DFT results

According to DFT-r2SCAN, cubic thallium lead iodide (TlPbI$_3$) (space group Pm-3m, cubic) has a formation energy of -0.75 eV/atom.

At the optB88-vdW level, rhombohedral Hf$_2$Ta$_3$V$_2$C$_7$ (space group R3m, rhombohedral) shows a density of states within about 0.4 eV of the Fermi level of 0.353 states/eV per atom.

At the DFT-r2SCAN level, triclinic lithium manganese(III) oxide (LiMnO$_2$) (space group P-1, triclinic) ((001) in-plane biaxial strain of -4.5%) shows a net magnetic moment of 0.00 μB/atom.

According to DFT-r2SCAN, tetragonal BaCuRuAs$_2$ (space group I-4m2, tetragonal) ((001) in-plane biaxial strain of +1.5%) has a volume of 21.6 Å³/atom.

According to DFT-PBE, cubic Sr$_2$HfGeO$_6$ (space group Fm-3m, cubic) has a mean electron effective mass of 0.38 m_e.

At the DFT-PBE level, cubic WAg (space group Pm-3m, cubic) (at 4 gigapascals) (remark: without LO-TO splitting) shows a highest zone-center phonon frequency of 159 cm-1.

According to DFT-PBEsol, HfTi3O8 (space group Cmmm) has a mean electronic relative permittivity of 7.027 and a long-wavelength refractive index (mean over directions) of 2.651.

At the DFT-PBE level, orthorhombic WVO$_4$ (space group Cmmm, orthorhombic) (-2% uniaxial strain parallel to [100]) shows a density of states within about 0.4 eV of the Fermi level of 0.525 states/eV per atom and a largest spin moment on one atom of 1.643 μB.

At the PET-OMAD-S (machine-learned potential) level, rhombohedral ordered Ga$_{0.5}$Al$_{0.5}$As$_{0.5}$Sb$_{0.5}$ (space group R3m, rhombohedral) shows a bulk modulus of 54 GPa.

At the DFT-PBEsol level, orthorhombic SnPbSi$_2$Ge$_4$ (space group Fmm2, orthorhombic) ((001) in-plane biaxial strain of -4.5%) shows a volume of 24.1 Å³/atom.

At the rigid-ion Morse (force field) level, monoclinic ordered Mg$_{0.5}$Zn$_{0.5}$O (space group Cm, monoclinic) (+1.5% uniaxial strain parallel to [100]) shows an energy relative to the unstrained cell of 0.722 meV/atom and a uniaxial stress, positive in tension of 1.302 GPa.

According to MACE-MPA-0 (machine-learned potential), cubic RuMnCoSi (space group F-43m, cubic) (remark: without LO-TO splitting) has a highest zone-center phonon frequency of 302 cm-1.

According to DFT-PBEsol, cubic MnPtAs (space group F-43m, cubic) (AFM, alternating (111) planes) has a density of states within about 0.4 eV of the Fermi level of 0.538 states/eV per atom, a largest spin moment on one atom of 3.766 μB and an energy relative to the ferromagnetic start of 147.2 meV per Mn atom.

According to DFT-PBEsol, trigonal ordered Sc$_{0.5}$Al$_{0.5}$N (space group P-3m1, trigonal) ((0001) in-plane biaxial strain of +1.5%) has a strain normal to the (0001) plane of -0.507 %.

According to DFT (LDA), orthorhombic IrHf$_2$NbO$_8$ (space group Cmm2, orthorhombic) (+1.2% uniaxial strain parallel to [100]) has a volume of 11.7 Å³/atom.

According to rev-vdW-DF2, hexagonal NbReS$_2$Se$_2$ (space group P-6m2, hexagonal) (-1% uniaxial strain parallel to [1-100]) has a density of states within about 0.2 eV of the Fermi level of 0.750 states/eV per atom, an energy relative to the unstrained cell of 0.721 meV/atom and a uniaxial stress, positive in tension of -1.012 GPa.